{"formula": "Hf₃GeO₈", "sg": "I4̄2m", "case": "Sb_{Ge}, in the growth that favours it most", "xc": "r²SCAN with HSE06 band edges", "formation energy at the VBM for charge state +1 [eV]": -2.02, "formation energy at the VBM for charge state 0 [eV]": 2.25, "formation energy at the VBM for charge state -1 [eV]": 6.20}
{"formula": "rutile HfO₂", "sg": "P4₂/mnm", "case": "F_{O}, in the growth that favours it most", "xc": "r²SCAN with HSE06 band edges", "formation energy at the VBM for charge state 0 [eV]": 1.13}
{"formula": "tetragonal YOF", "case": "O_{F}, in the growth that favours it most", "xc": "r²SCAN with HSE06 band edges", "formation energy at the VBM for charge state 0 [eV]": 1.07, "formation energy at the VBM for charge state -1 [eV]": 2.47}
{"formula": "TiSnO₄", "sg": "Cm", "case": "Nb_{Ti}, site 2a at 0.34 0 0.82, in the growth that favours it most", "xc": "r²SCAN with HSE06 band edges", "remark": "further charges may be stable", "formation energy at the VBM for charge state +1 [eV]": -2.85, "formation energy at the VBM for charge state 0 [eV]": 0.26}